With mBEEF, we obtain for Mg7CuSi4 (space group Pm, no. 6) (distant dopant pair) (remark: doubtful: it includes the strain energy of another functional's geometry) an interaction energy of the pair (negative for attraction) of -0.050 eV. Calculations on Nb4AgAu11 (space group Amm2, no. 38) (middle dopant–dopant configuration) with HSE06 (remark: doubtful: it includes the strain energy of another functional's geometry) yield an interaction energy of the pair (negative for attraction) of -0.003 eV. With optB88-vdW, we obtain for Fe8NiGa3 (space group P-1, no. 2) (middle dopant–dopant configuration) (remark: doubtful: it includes the strain energy of another functional's geometry) an interaction energy of the pair (negative for attraction) of 0.052 eV. With HSE06, we obtain for V7SiAl4C4 (space group C2/m, no. 12) (short dopant–dopant distance) (remark: doubtful: it includes the strain energy of another functional's geometry) an interaction energy of the pair (negative for attraction) of -0.066 eV. Calculations on Ti11PbAu4 (space group I4_1/amd, no. 141) (distant dopant pair) with PBEsol (remark: doubtful) yield an interaction energy of the pair (negative for attraction) of -0.162 eV. With PET-MAD-S 1.6 (machine-learned potential), we obtain for Ir13AuRh2 (space group C2, no. 5) (distant dopant pair) an interaction energy of the pair (negative for attraction) of -0.010 eV. Calculations on AlSi6CGe6 (space group P1, no. 1) (short dopant–dopant distance) with GFN1-xTB (tight binding) yield an interaction energy of the pair (negative for attraction) of -0.104 eV. Calculations on Zn11CdS2Se10 (space group P1) (middle pair) with PBEsol (remark: doubtful: the reference from which the result counts may be unsound) yield an interaction energy of the pair (negative for attraction) of -0.096 eV. Calculations on Al21Si2P10As9 (space group P1, no. 1) (short dopant–dopant distance) with HSE06 (remark: doubtful: it includes the strain energy of another functional's geometry) yield an interaction energy of the pair (negative for attraction) of -1.101 eV. With r²SCAN+SOC, we obtain for PdPt9Al6 (space group Cm, no. 8) (middle dopant–dopant configuration) (remark: doubtful: it includes the strain energy of another functional's geometry) an interaction energy of the pair (negative for attraction) of 0.005 eV. Calculations on Rb13Ba2Au5Br10 (space group P1, no. 1) (short dopant–dopant distance) with r2SCAN (remark: doubtful: the reference from which the result counts may be unsound) yield an interaction energy of the pair (negative for attraction) of 0.504 eV. With r²SCAN50, we obtain for Rb4Ag2As2SeS7 (space group P1, no. 1) (short dopant–dopant distance) (remark: doubtful: it includes the strain energy of another functional's geometry) an interaction energy of the pair (negative for attraction) of 0.001 eV.